monoclinic HfO2, complex formed by Si replacing Hf and W replacing Hf, charge -1, spin 1/2, about C1 symmetry, nucleus: Hf with 7 O at 2.05 to 2.26 Å, 3.37 Å from the atom with the most spin; HSE06 hybrid DFT (remark: hardly checked against measurements for such a metal; may be spin-contaminated; the isotropic part lacks core polarization); isotropic component of the ¹⁷⁷Hf hyperfine tensor 26.5 MHz; dipolar ¹⁷⁷Hf hyperfine coupling constant T (A∥ = a_iso + 2T) -0.72 MHz
HfZrO4 in Pc, Mg on Hf's site next to W on Hf's site, polar orthorhombic phase, Hf and Zr in alternate (001) planes, charge +1, spin 1/2, about C1 symmetry, nucleus: Hf with 7 O at 2.02 to 2.28 Å, 2.28 Å from the atom with the most spin; r2SCAN on HSE06 geometries (remark: the isotropic part lacks core polarization); isotropic component of the ¹⁷⁷Hf hyperfine tensor -15.3 MHz; dipolar ¹⁷⁷Hf hyperfine coupling constant T (A∥ = a_iso + 2T) -0.86 MHz
hafnon (HfSiO4), complex formed by Al replacing Si and N replacing O, charge +1, spin 1/2, about C1 symmetry, nucleus: Hf with 8 O at 2.04 to 2.42 Å, 3.32 Å from the atom with the most spin; r2SCAN on HSE06 geometries (remark: this charge is never the stable one; the isotropic part lacks core polarization); isotropic component of the ¹⁷⁷Hf hyperfine tensor 7.84 MHz; dipolar ¹⁷⁷Hf hyperfine coupling constant T (A∥ = a_iso + 2T) 1.15 MHz
hexagonal La2O3 in P-3m1, Hf on La's site next to a vacancy of O, charge -3, spin 1, on the O site with 4 La at a mean 2.39 Å, about Cs symmetry, nucleus: Hf with 3 O at 2.04 Å, part of the defect, 3.44 Å from the atom with the most spin; r2SCAN on HSE06 geometries (remark: hardly checked against measurements for such a metal; the ground state is unsure; the isotropic part lacks core polarization); isotropic component of the ¹⁷⁷Hf hyperfine tensor -82.4 MHz; dipolar ¹⁷⁷Hf hyperfine coupling constant T (A∥ = a_iso + 2T) -3.22 MHz